Calculated properties

With HSE06-D3(BJ)//r2SCAN+rVV10, we obtain for the reaction NH3(g) → NH2* + H* (dissociative adsorption) at the two atoms of one dimer (bare Si and bare Si) on Si(001)-(2×1):H surface, apart from the reacting sites (2.36 nm² slab cell) (remark: not checked against measurements) an adsorption energy before reaction (negative if bound) of -1.43 eV and a reaction energy ΔE, separated reactants → product of -2.36 eV.
With ωB97M-V//ωB97X-D3(BJ), we obtain for gaseous Cu(CO)3 (name: tricarbonylcopper) a C 2p character of the vertically ionized orbital of 62 %, an O 2p character of the vertically ionized orbital of 24 %, a proportion of the orbital vacated on vertical ionisation lying outside the occupied shells of the free atoms of 14 % and a root-mean-square radius of the orbital emptied on vertical ionisation of 2.2 Å.
With r2SCAN with semicore states, we obtain for the 96 O atoms in amorphous InGaZnO₄ cooled from the melt at 270 K/ps (quenched structure 3, no defects) (remark: such values missed their lab check; a learned potential made the glass) a mean absolute ¹⁷O quadrupolar coupling constant C_Q over all sites of 3.82 MHz, an average absolute ¹⁷O NQCC (C_Q) across the 48 sites bonded to 3 metal cations of 4.96 MHz and an average absolute ¹⁷O NQCC (C_Q) across the 47 sites bonded to 4 metal cations of 2.58 MHz.
Calculations on the hydrolysis of Si(OSiH₃)(NH₂)₂-NHSiH₃ (a SiON cluster model) at the Si-N bond by liquid water (associative pathway in pure water, 3 extra explicit H2O) with ωB97M-V/C-PCM//B3LYP-D4 (remark: this method missed its lab check) yield a Gibbs free energy of the product complex relative to the separated reactants at 25 °C of -19.3 kJ mol⁻¹.
With CCSD(T)//PBE0-D3(BJ), we obtain for the gas-phase reaction Y(OEt)3 → Y(OEt)2 + OEt (remark: not checked against measurements) a BDE at 298 K of 463.9 kJ mol⁻¹.
With r2SCAN + transition-state theory with r2SCAN vibrations, we obtain for the Cu adatom on Al-terminated θ-CuAl2(110) (top atoms shifted to the lowest form found in the cut's own cell) (remark: this method missed its lab check on pure metals' adatoms) a log10 of the defect diffusivity along [11̄1] in cm²/s at 300 °C of -8.0, a log10 of the surface mass-transport diffusivity δD (cm³/s) at 100 °C along [11̄1], stoichiometric crystal of -26.1, a log10 of the surface mass-transport diffusivity δD (cm³/s) at 300 °C along [11̄1], stoichiometric crystal of -20.7 and a log10 of the surface mass-transport diffusivity δD (cm³/s) at 400 °C along [11̄1], stoichiometric crystal of -19.2.
With LAK ΔSCF on r2SCAN geometries, we obtain for the nearest metal to an H on metal at interstitial H (charge -1) in amorphous In-Ga-Zn oxide (In:Ga:Zn = 1:1:4) (remark: not checked against measurements; a learned potential made the glass; some sites include a lasting rearrangement of the glass; most sites probably have a lower form) a 1-standard-deviation spread of the Ga 2p XPS chemical shift over the 4 sites at which that atom is gallium of 0.34 eV and a 1-standard-deviation spread of the Zn 2p XPS chemical shift over the 10 sites at which that atom is zinc of 0.16 eV.
Calculations on H2O adsorbed on a full inhibitor layer of 2,2,6,6-tetramethyl-3,5-heptanedione (enol) (bound by Hthd + OH* → C11H19O2* + H2O; 1.4 per nm²) on amorphous SiO₂ with 4.1 OH/nm² (1.45 nm² slab cell, gas phase at 10 Pa) with transition-state theory on rev-vdW-DF2//r2SCAN+rVV10 (remark: r2SCAN+rVV10 missed its lab check on layers' densities and losses; one patch of a glass that a learned potential made; the reference surface relaxed to a lower form; the slab has a lower form) yield a log10 of the equilibrium fractional coverage by the intact molecule at 250 °C, ignoring reactions of -7.9.